First-principles data

## amorphous SiO2 with 4.1 Si-CH3 per nm², reaction C-H* + RuO4 → C-(RuO4·H)*, 1.45 nm² cell, gas at 10 Pa
transition-state theory on rev-vdW-DF2//r2SCAN+rVV10 results
remark: this method missed its lab check on sticking probabilities; a lower, reacted state exists; may include the release of crowding strain; one patch of a glass that a learned potential made; the slab may have a lower form
Arrhenius activation energy of the reaction from the adsorbed state (250 °C): 1.21 eV
log10 of the rate constant of the reaction from the adsorbed state in s⁻¹ (250 °C): -0.1
log10 of the reverse rate constant in s⁻¹ (250 °C): -2.3
log10 of the forward rate per site in s⁻¹, ignoring the reverse reaction (250 °C): -8.1

## a-Si₃N₄ surface bearing 4.3 NH₂ groups and 4.3 NH groups per nm², reaction N-H* + Mo(NtBu)2(NMe2)2 → N-Mo(NtBu)2(NMe2)* + HNMe2 (Mo(NtBu)2(NMe2)2 = bis(tert-butylimido)bis(dimethylamido)molybdenum) at a full inhibitor layer of butanal (bound by butanal → C4H8O*; 0.9 per nm²), 1.16 nm² cell, gas at 10 Pa
transition-state theory on ωB97M-V//r2SCAN+rVV10 results
remark: not checked against measurements; crowded by its periodic images; its edge-sharing tetrahedra may be unusually reactive; one patch of a glass that a learned potential made; the slab has a lower form; with estimated vibrations
Arrhenius activation energy of the reaction from the adsorbed state (250 °C): 0.92 eV
log10 of the rate constant of the reaction from the adsorbed state in s⁻¹ (250 °C): 2.5

## clean Ru(0001), reaction Hf(NMe2)4 → C8H23HfN4* + H* (by C-H scission; Hf(NMe2)4 = tetrakis(dimethylamido)hafnium) at a full inhibitor layer of trichloro(propyl)silane (bound by Si(nPr)Cl3 → SiC3H7Cl* + 2 Cl*; 1.3 per nm²), 1.57 nm² cell, gas at 10 Pa
transition-state theory on optB88-vdW//r2SCAN+rVV10 results
remark: not checked against measurements; with estimated vibrations
Arrhenius activation energy of the reaction from the adsorbed state (250 °C): 0.50 eV
log10 of the rate constant of the reaction from the adsorbed state in s⁻¹ (250 °C): 8.2
log10 of the reverse rate constant in s⁻¹ (250 °C): 5.8
log10 of the reaction probability per collision (250 °C): -0.1

## a-Al₂O₃ (7.2 OH/nm²), reaction [C3H7O]* + Mo(CO)6 → [C3H7O]Mo(CO)5* + CO at a full inhibitor layer of isopropanol (bound by iPrOH + OH* → C3H7O* + H2O; 3.6 per nm²), less one molecule per cell,, 1.11 nm² cell, gas at 10 Pa
transition-state theory on optB88-vdW//r2SCAN+rVV10 results
remark: not checked against measurements; one patch of a glass that a learned potential made; the slab has a lower form; with estimated vibrations
Arrhenius activation energy of the reaction from the adsorbed state (250 °C): 1.35 eV
log10 of the rate constant of the reaction from the adsorbed state in s⁻¹ (250 °C): -0.6
log10 of the reverse rate constant in s⁻¹ (250 °C): 9.5
log10 of the reaction probability per collision (250 °C): -10.1